{"formula": "NiAgRu6", "sg": "P2/m, No. 10", "xc": "DFT-PBEsol", "energy of formation [eV per atom]": 0.23}
{"formula": "ordered Ni2In0.5Ga2.5", "sg": "Cm, No. 8", "xc": "SOGGA", "energy of formation [eV per atom]": -0.42}
{"formula": "SnSi6CGe6", "sg": "R3m", "xc": "SG4", "remark": "doubtful: it includes the strain energy of another functional's geometry", "energy of formation [eV per atom]": 0.25}
{"formula": "Cs2CdGeO4", "sg": "I-4, No. 82", "xc": "MACE-MPA-0 (machine-learned potential)", "energy of formation [eV per atom]": -1.68}
{"formula": "CaScAu2Ge2", "sg": "P-3m1, No. 164", "xc": "DFT (LDA)", "remark": "doubtful: it includes the strain energy of another functional's geometry", "energy of formation [eV per atom]": -0.74}
{"formula": "Nb5Mo4Fe", "sg": "P4/mmm, No. 123", "xc": "DFT (r2SCAN)", "energy of formation [eV per atom]": -0.09}
{"formula": "cadmium silicon arsenide", "sg": "Amm2, No. 38", "xc": "DFT-PBEsol", "energy of formation [eV per atom]": 0.04, "measured": "CdSiAs2 (I-42d): formation enthalpy -74.5 kJ/mol, or -0.193 eV/atom"}
{"formula": "LaAgSb", "sg": "P63/mmc, No. 194", "xc": "DFT-PBEsol", "energy of formation [eV per atom]": -0.82}
{"formula": "Ru2Co2Ni", "sg": "I4mm", "xc": "rVV10", "remark": "doubtful: it includes the strain energy of another functional's geometry", "energy of formation [eV per atom]": 0.19}
{"formula": "Sn2TiGe3Se12", "sg": "P1, No. 1", "xc": "MACE-MPA-0 (machine-learned potential)", "energy of formation [eV per atom]": -0.35}
{"formula": "Co2CuPtRu2Si6", "sg": "Pm", "xc": "DFT-PBEsol", "energy of formation [eV per atom]": -0.34}
{"formula": "Ti3Nb3Ir2", "sg": "Pmm2, No. 25", "xc": "hybrid DFT (HSE06)", "energy of formation [eV per atom]": -0.62}
{"formula": "CoGaB2O6", "sg": "R-3, No. 148", "case": "ferromagnetic order", "xc": "DFT (r2SCAN)", "remark": "doubtful: it includes the strain energy of another functional's geometry", "energy of formation [eV per atom]": -2.08}
{"formula": "ordered In0.25Ga0.75P0.25As0.75", "sg": "Pmm2, No. 25", "xc": "TM", "remark": "doubtful: it includes the strain energy of another functional's geometry", "energy of formation [eV per atom]": -0.26}
{"formula": "Ta2PdNiSi4", "sg": "Pm", "xc": "hybrid DFT (HSE06)", "remark": "doubtful: it includes the strain energy of another functional's geometry", "energy of formation [eV per atom]": -0.39}
{"formula": "Ag2PdF3Br", "sg": "Amm2, No. 38", "xc": "DFT (r2SCAN)", "energy of formation [eV per atom]": -1.00}